LiNbO3-type LiUO₃, Pb-on-Li substitution (Pb_Li), 1 out of 8 | DFT-PBEsol | lattice constant a 5.536 Å | lattice constant c 14.89 Å | mean distance from the doped site to its 3 nearest neighbours 2.370 Å | change in volume per atom 4.753 %